Calculated properties

Calculations on In2B2P3Sb [R3m] with PET-OMAD-S (machine-learned potential) yield a single-crystal elastic constant C44 of 32.68 GPa, a VRH Poisson's ratio of 0.295, a Vickers hardness H_V from an empirical formula of 5.822 GPa, a longitudinal sound speed in the polycrystalline material of 5.194 km/s, a polycrystalline transverse sound velocity of 2.802 km/s and a Debye temperature derived from elastic moduli of 344.8 K.
Calculations on MoNiAl2 [P4/mmm] with GGA-PBEsol (remark: doubtful: differences from other cells or methods may come from unequal k-meshes, smearings or other settings) yield a single-crystal elastic constant C44 of 115.2 GPa.
Calculations on AlAsSnSe [P3m1] with MACE-MPA-0+D3(BJ) (machine-learned potential) yield a single-crystal elastic constant C44 of 9.23 GPa and a VRH Poisson's ratio of 0.243.
With GGA-PBEsol, we obtain for Hf3MnO [Pm-3m] a single-crystal elastic constant C44 of 75.82 GPa, a largest local spin magnetic moment μ_spin of 3.066 μB, a VRH Poisson's ratio of 0.269, a longitudinal sound speed in the polycrystalline material of 4.641 km/s, a polycrystalline transverse sound velocity of 2.609 km/s and a Debye temperature derived from elastic moduli of 341.4 K.
Calculations on BaTlO6I [P312] with SevenNet-0 (machine-learned potential) yield a single-crystal elastic constant C44 of 28.69 GPa, a VRH Poisson's ratio of 0.330, a longitudinal sound speed in the polycrystalline material of 4.234 km/s, a polycrystalline transverse sound velocity of 2.133 km/s and a Debye temperature derived from elastic moduli of 275.7 K.
With PET-OMat-S (machine-learned potential), we obtain for CdAl4As4Se [R3m] a single-crystal elastic constant C44 of 29.36 GPa, a VRH Poisson's ratio of 0.268, a longitudinal sound speed in the polycrystalline material of 5.148 km/s, a polycrystalline transverse sound velocity of 2.901 km/s and a Debye temperature derived from elastic moduli of 330.4 K.
With PET-OMat-S (machine-learned potential), we obtain for Zn5In2S8 [I-4m2] a single-crystal elastic constant C44 of 36.17 GPa, a VRH Poisson's ratio of 0.283, a longitudinal sound speed in the polycrystalline material of 4.615 km/s, a polycrystalline transverse sound velocity of 2.538 km/s and a Debye temperature derived from elastic moduli of 299.3 K.
With PET-OMat-S (machine-learned potential), we obtain for SrMgCo2Si2 [P-3m1] a single-crystal elastic constant C44 of 43.64 GPa, a VRH Poisson's ratio of 0.224, a longitudinal sound speed in the polycrystalline material of 5.711 km/s, a polycrystalline transverse sound velocity of 3.406 km/s and a Debye temperature derived from elastic moduli of 433.0 K.